Computed values

Ta1 Ti3 (space group Fm-3m) by MACE-MPA-0 (machine-learned potential) → average volume per atom 17.2 Å³ per atom
Ir1 O4 Ru1 (space group Cmmm), -1.6% (010) biaxial strain by MACE-MPA-0 (machine-learned potential) → E<sub>strain</sub> 9.357 meV atom⁻¹, average in-plane stress (tensile positive) -8.662 GPa
hexagonal lanthanum oxide by GGA-PBEsol → ε(0) 26.2 [expt.: static permittivity 30 (hexagonal)]
Hf2 N2 O1 (space group P2/c) by DFT-LDA (remark: doubtful: it includes the strain energy of another functional's geometry) → formation energy per atom -2.52 eV per atom